Crystal	Space group	System	Method	Remark	Result	expt.
Mg4MnCd3S4Te4	Cm	+4.5% uniaxial strain along [010]	TPSSh	-	maximum local spin moment 4.445 μ_B	-
BaVO3 (barium vanadium oxide)	P2_1/m	on the lattice of SrVO3	AM05+U	-	maximum local spin moment 1.023 μ_B	-
NiTiO3	R32	-4.5% biaxial strain in the (0001) plane	DFT-r2SCAN	not the ground state	maximum local spin moment 1.600 μ_B; elastic strain energy 46.62 meV per atom; mean biaxial stress (tension positive) -16.73 GPa	unstrained NiTiO3 (ilmenite, R-3): ordered moment = 2.25 μB (for Ni)
Sc2NiGaO6 (scandium nickel gallium oxide)	R3	-	DFT-HSE06	-	maximum local spin moment 1.215 μ_B	-
MnGe4Se5	I4	-	DFT-r2SCAN	not the ground state	maximum local spin moment 4.526 μ_B	-
VSn4 intermetallic	I-42m	+2% uniaxial strain along [100], other dimensions held	DFT-r2SCAN	doubtful	maximum local spin moment 1.987 μ_B	-
CrAuSe4	P2/m	spins up-up-down	DFT-PBEsol	-	maximum local spin moment 2.723 μ_B; energy relative to the ferromagnetically initialized state -32.34 meV per Cr atom; DOS near EF (about ±0.4 eV) 0.222 states/eV per atom; spin polarisation near the Fermi level -10.08 %	-
Rb2MnF4	I4/mmm	-	rSCAN	-	maximum local spin moment 4.610 μ_B	-
Co3Zn2Sn	P-3m1	-	DFT-PBE	-	maximum local spin moment 0.000 μ_B	-
Tl2MnF4 (thallium manganese fluoride)	I4/mmm	-	DFT-PBEsol	-	maximum local spin moment 4.419 μ_B; directionally averaged hole effective mass (harmonic mean) 1.166 m_0	-
Zn2CrS4 (zinc chromium sulfide)	I-42m	-	DFT (LDA)	-	maximum local spin moment 1.831 μ_B	-
Fe2I5Br	Cm	-	DFT-r2SCAN	-	maximum local spin moment 3.856 μ_B	-